Relaxed structures from a DFT study of In on Ga's site next to Mg on Ga's site in Ga2O3 (C2/m); on the Ga site with 6 O at 1.94 to 2.07 Å

They can include metastable forms, forms that only their symmetry keeps from distorting, and reference structures, such as a clean host or a free molecule. Many lattices were held, and may come from another functional. Learned potentials proposed many of the starting structures, and made any amorphous part.

A supercell with the defect (66 Ga, 1 In, 1 Mg and 102 O atoms, charge -1), relaxed in r2SCAN:
170
Lattice="-3.3507 -4.5598 -11.2842 -1.3888 -12.1593 5.641 -10.8679 6.0797 -5.6454" pbc="T T T"
Ga -13.512 1.517 -15.262
O -13.032 -4.564 -13.499
O -13.049 -1.516 -13.495
O -13.031 1.523 -13.491
Ga -10.179 -3.056 -12.961
Ga -10.187 -0.02 -12.958
O -9.174 -4.569 -12.672
O -9.188 -1.536 -12.661
Ga -13.401 -6.08 -12.338
Ga -13.395 -3.042 -12.339
Ga -13.408 0.005 -12.327
O -11.507 -6.09 -11.657
O -11.515 -3.043 -11.659
O -5.38 -4.557 -11.643
O -11.518 -0.006 -11.648
O -13.566 -7.603 -10.937
O -7.431 -6.075 -10.941
O -13.566 -4.566 -10.942
O -7.443 -3.047 -10.926
O -13.567 -1.528 -10.942
Ga -11.696 -10.656 -10.266
Ga -11.68 -7.606 -10.252
Ga -11.689 -4.552 -10.261
Ga -11.69 -1.514 -10.252
Ga -5.551 -6.08 -10.226
Ga -5.54 -3.041 -10.241
Ga -11.69 1.523 -10.241
O -9.791 -4.538 -9.962
O -9.771 -7.599 -9.877
O -3.641 -6.08 -9.916
O -9.787 -1.512 -9.927
O -9.79 1.515 -9.91
Ga -8.796 -9.152 -9.665
Ga -8.789 -6.049 -9.669
Ga -8.789 -3.03 -9.628
Ga -8.785 0.001 -9.625
O -12.052 -12.172 -9.089
O -12.068 -9.142 -9.115
O -5.901 -7.601 -9.065
O -12.063 -6.068 -9.116
O -5.879 -4.551 -9.088
O -12.051 -3.033 -9.097
O -5.898 -1.524 -9.082
O -12.057 0.003 -9.089
O -12.032 3.049 -9.081
O -8.273 -9.275 -7.924
O -8.245 -5.929 -7.937
O -8.337 -2.997 -7.859
O -8.319 0.011 -7.852
O -8.322 -12.2 -7.846
Ga -5.435 -13.679 -7.303
Ga -5.444 -10.643 -7.302
Ga -11.636 -9.159 -7.336
Ga -5.398 -7.608 -7.288
Ga -11.63 -6.048 -7.333
Ga -5.458 -4.546 -7.299
Ga -11.58 -3.026 -7.32
Ga -5.442 -1.517 -7.304
Ga -11.592 0.008 -7.313
Ga -11.575 3.041 -7.305
O -10.719 -7.607 -7.078
O -10.593 -4.551 -7.05
O -4.44 -12.161 -7.014
O -10.593 -10.651 -7.028
O -4.416 -9.142 -7.03
O -4.436 -6.061 -7.028
O -4.435 -3.031 -7.025
O -10.59 -1.505 -7.026
O -10.588 1.518 -7.015
O -10.577 4.557 -7.017
Ga -8.667 -13.702 -6.68
Ga -8.671 -10.69 -6.679
In -8.665 -7.593 -6.713
Ga -8.664 -4.515 -6.677
Ga -2.544 -3.041 -6.677
Ga -8.675 -1.502 -6.686
Ga -8.677 1.518 -6.684
O -6.77 -13.691 -5.997
O -6.765 -10.681 -5.993
O -12.919 -9.131 -5.99
O -6.673 -7.672 -5.964
O -12.918 -6.064 -5.988
O -6.782 -4.476 -6.024
O -6.776 -1.493 -6.007
O -6.776 1.522 -6.006
O -8.835 -12.191 -5.283
O -8.83 -9.244 -5.252
O -8.873 -5.966 -5.297
O -2.698 -4.552 -5.289
O -8.849 -2.991 -5.301
O -2.696 -1.515 -5.281
O -8.84 0.012 -5.291
O -8.837 3.033 -5.288
Ga -6.926 -12.165 -4.598
Ga -6.918 -9.117 -4.568
Ga -13.055 -7.595 -4.601
Mg -6.934 -6.066 -4.584
Ga -6.938 -3.059 -4.597
Ga -6.938 -0.003 -4.612
Ga -6.948 3.035 -4.609
O -5.019 -15.198 -4.27
O -5.013 -12.17 -4.264
O -11.139 -7.597 -4.288
O -11.177 -4.543 -4.261
O -5.019 -3.035 -4.266
O -11.168 -1.516 -4.274
O -5.029 0.001 -4.272
O -11.166 1.522 -4.275
O -5.003 -9.134 -4.243
O -4.984 -6.077 -4.236
Ga -4.017 -13.685 -3.97
Ga -4.015 -10.651 -3.97
Ga -10.167 -9.132 -3.97
Ga -4.03 -7.591 -3.972
Ga -10.156 -6.056 -3.987
Ga -4.032 -4.566 -3.973
Ga -10.163 -3.033 -3.988
Ga -4.033 -1.519 -3.978
Ga -10.172 0.002 -3.982
Ga -10.168 3.039 -3.983
O -7.289 -1.509 -3.453
O -7.269 -10.667 -3.43
O -7.362 -7.669 -3.412
O -7.337 -4.482 -3.407
O -7.3 1.514 -3.449
O -3.545 -13.682 -2.196
O -3.549 -10.65 -2.193
O -9.726 -9.129 -2.195
O -3.547 -7.609 -2.191
O -9.716 -6.078 -2.205
O -3.542 -4.55 -2.197
O -9.715 -3.034 -2.209
O -3.55 -1.52 -2.208
O -3.562 1.509 -2.203
Ga -6.818 -10.637 -1.659
Ga -6.834 -7.606 -1.684
Ga -6.826 -4.549 -1.682
Ga -6.823 -1.53 -1.683
O -5.825 -12.161 -1.365
O -5.836 -6.08 -1.373
O -11.96 -4.56 -1.37
O -5.824 -9.121 -1.348
O -5.819 -3.034 -1.338
Ga -10.057 -7.6 -1.056
Ga -3.93 -6.081 -1.056
Ga -10.048 -4.557 -1.055
Ga -3.928 -12.163 -1.033
Ga -3.923 -9.121 -1.039
Ga -3.912 -3.04 -1.049
Ga -3.914 -0.008 -1.048
O -2.036 -9.115 -0.352
O -8.172 -7.609 -0.364
O -2.044 -6.076 -0.352
O -8.16 -4.56 -0.362
O -2.033 -3.035 -0.345
O -10.228 -6.09 0.344
O -4.09 -4.559 0.348
O -4.093 -10.633 0.366
O -4.094 -7.596 0.366
Ga -2.206 -7.599 1.045
Ga -2.205 -10.632 1.052
Ga -2.209 -4.561 1.055
O -6.446 -6.106 1.341
O -6.433 -9.128 1.377
Ga -5.429 -10.639 1.667
Ga -5.436 -7.609 1.663
O -2.551 -12.16 2.206
O -2.568 -9.115 2.21
O -2.544 -6.085 2.204
Ga -2.084 -12.159 3.979
